DFT results

harmonic transition-state theory on RPBE//rev-vdW-DF2 gives the reaction NH3* → NH2* + H* on Si-terminated ZrSi2(021) (axes c < a < b) a log10(k_1/s⁻¹), forward step, T = 200 °C of 3.6, a log10(k_1/s⁻¹), forward step, T = 300 °C of 5.2, a log10(k_1/s⁻¹), forward step, T = 400 °C of 6.3, a log₁₀(k_−1/s⁻¹), reverse step, per site with θ = 1 for each reacting adsorbate, T = 300 °C of -3.4 and a log10 of the reactive uptake coefficient per gas-surface collision at T = 300 °C of -7.0.
harmonic transition-state theory on RPBE//rev-vdW-DF2 gives Al(C2H5)I2_ads → Al(C2H5)I_ads + I_ads on aluminum-terminated Al3Ti(110) a log10(k_1/s⁻¹), forward step, T = 200 °C of 12.4, a log10(k_1/s⁻¹), forward step, T = 300 °C of 12.4, a log10(k_1/s⁻¹), forward step, T = 400 °C of 12.4, a log₁₀(k_−1/s⁻¹), reverse step, per site with θ = 1 for each reacting adsorbate, T = 300 °C of 11.0 and a log10 of the reactive uptake coefficient per gas-surface collision at T = 300 °C of 0.0.
harmonic transition-state theory on rev-vdW-DF2 predicts that the reaction Al(hfac)(CH3)* → Al(hfac)* + CH3* on Rh(111) (hfac: hexafluoroacetylacetonate) (remark: this method missed its lab check on barriers) has a log10(k_1/s⁻¹), forward step, T = 200 °C of 5.1, a log10(k_1/s⁻¹), forward step, T = 300 °C of 6.3, a log10(k_1/s⁻¹), forward step, T = 400 °C of 7.2 and a log₁₀(k_−1/s⁻¹), reverse step, per site with θ = 1 for each reacting adsorbate, T = 300 °C of 10.6.
harmonic transition-state theory on optB88-vdW//rev-vdW-DF2 predicts that the loss of one Cl atom from adsorbed AlHCl2 to the Mo(110) surface, leaving AlHCl* and Cl* (remark: the same calculation in rev-vdW-DF2 missed its lab check on barriers; no saddle was found on the path) has a log10(k_1/s⁻¹), forward step, T = 200 °C of 13.0, a log10(k_1/s⁻¹), forward step, T = 300 °C of 13.1, a log10(k_1/s⁻¹), forward step, T = 400 °C of 13.1, a log₁₀(k_−1/s⁻¹), reverse step, per site with θ = 1 for each reacting adsorbate, T = 300 °C of 7.0 and a log10 of the reactive uptake coefficient per gas-surface collision at T = 300 °C of 0.0.